Within SevenNet-0 (machine-learned potential), a neutral Sb vacancy in Ba6GaSb2 in P31m, no. 157 (27-atom supercell, referenced to the pure elements) is found to have a defect formation energy of 2.74 eV.

Within r²SCAN, YAuO2 in R-3m, no. 166 is found to have a volume of 16.5 Å³/atom.

Within GGA-PBEsol, Au incorporated on the Hg sublattice (site 2 of 2) in CdHgTe2 in P3m1, no. 156 (substitution level 1/8) is found to have a substitution energy of 0.63 eV.

The (001) surface of CdSnGe2O6 in C2/c (7.9 Å film) was studied in HISS, where its electron affinity equals 3.26 eV.

The (0001) surface of Zn4Al3 in P63/m (6.9 Å film) was studied in r²SCAN, where its surface energy equals 0.58 J/m2.

Sc2HfZr5N8 in I4/mmm, no. 139 was studied in r²SCAN, where its energy of formation equals -2.08 eV/atom.

Within HSE, TaW5Pt2 in P-4m2, no. 115 (remark: doubtful: it includes the strain energy of another functional's geometry) is found to have an energy of mixing from W3Pt and Ta3Pt in the Pm-3n structure of -9.613 meV/atom.

Mo6Ni7(10-11) surface in R-3m, no. 166 (12.1 Å slab) was studied in PET-OMat-S (machine-learned potential), where its surface energy equals 2.71 J/m2.

Within DD-RSH-CAM, Rb2KAt3 in P-3m1 is found to have a calculated widest gap near the Fermi level of 5.411 eV and a calculated gap between filled and empty levels of 5.411 eV.

A neutral O interstitial in SrCa2Pt in Pnma, no. 62 (32-atom supercell, referenced to the pure elements) was studied in BLYP (remark: doubtful: it includes the strain energy of another functional's geometry), where its defect formation energy equals -5.77 eV.

MgPtCuIn(110) surface in F-43m, no. 216 (6.7 Å slab) was studied in r²SCAN, where its mean distance to the nearest neighbour equals 2.664 Å, its distance between the film's outermost nuclei equals 4.975 Å and its shortest distance between two atoms equals 2.573 Å.

BaFe2Ga5 in C2/m, no. 12 was studied in GGA-PBEsol, where its net moment equals 0.28 μB/atom.